First-principles data

compound  system  method  remark  result
MgCl2(10-14)  reaction MgH* + Cl* + H2(g) → MgH2* + HCl(g) at a top Mg atom (originally bonded to 5 Cl), 1.56 nm² surface cell  ωB97M-V//r2SCAN+rVV10  not checked against measurements  ligand-uptake reaction energy 2.25 eV
amorphous SiO2 with 4.1 OH per nm²  reaction Ru(PhEt)(Et-chd) → Ru(PhEt)* + Et-chd (Ru(PhEt)(Et-chd) = (1-ethyl-1,4-cyclohexadiene)(ethylbenzene)ruthenium) at a full inhibitor layer of bis(dimethylamino)dimethylsilane (bound by SiMe2(NMe2)2 + H* → SiC4H12N* + C2H7N; 2.1 per nm²), 1.45 nm² cell, gas at 10 Pa  transition-state theory on HSE06-D3(BJ)//r2SCAN+rVV10  not checked against measurements; from a constrained structure, not a true saddle; one patch of a glass that a learned potential made; the slab has a lower form; the true top may be higher; with estimated vibrations  activation energy for reaction out of the adsorbed state from the Arrhenius equation at 250 °C 3.03 eV; log k (base 10, k in s⁻¹) for the surface reaction from the adsorbed state at 250 °C -16.1; decadic logarithm of the reaction probability per incident molecule at 250 °C -27.3